DFT results

Task: estimate the BEEF-vdW result for Nb4InB2P [P-6m2, No. 187].
Answer: density of states N(E) averaged over approximately EF ± 0.2 eV 0.253 states/eV per atom

Task: estimate the DFT (r2SCAN) result for Sc2Ru2Al [Immm, No. 71].
Answer: density of states N(E) averaged over approximately EF ± 0.2 eV 0.633 states/eV per atom

Q: What does hybrid DFT (HSE06) give for V2Ru3 [I4/mmm, No. 139]?
A: The density of states N(E) averaged over approximately EF ± 0.2 eV is 0.455 states/eV per atom.

Q: What does optB88-vdW give for YAg2 [I4/mmm]?
A: The density of states N(E) averaged over approximately EF ± 0.2 eV is 0.432 states/eV per atom and the Fermi-surface average of vF is 5.668 10⁵ m/s.

Q: What does r2SCAN+SOC give for VTaGe4 [C2/m, No. 12] (under 20 GPa pressure)?
A: The density of states N(E) averaged over approximately EF ± 0.2 eV is 0.289 states/eV per atom.

Q: What does DFT (r2SCAN) give for Au2In2Sb [P-3m1] (-1.5% uniaxial strain along [11-20])?
A: The density of states N(E) averaged over approximately EF ± 0.2 eV is 0.372 states/eV per atom.

Q: What does DFT (r2SCAN) give for CaLu2SbN [P4/mmm, No. 123]?
A: The density of states N(E) averaged over approximately EF ± 0.2 eV is 0.715 states/eV per atom, the isotropically averaged Drude plasma energy is 4.987 eV, the ħω_p,ab is 4.749 eV, the Drude plasma energy ħω_p along the c axis is 5.432 eV, the ρ × λ (directional average) is 10.95 10⁻¹⁶ Ω m² and the ρ0λ within the basal plane is 11.99 10⁻¹⁶ Ω m².

Q: What does BEEF-vdW give for YPt2Li [I4/mmm] (on the lattice of YPt2Cu)?
A: The density of states N(E) averaged over approximately EF ± 0.2 eV is 0.511 states/eV per atom and the Fermi-surface average of vF is 5.454 10⁵ m/s.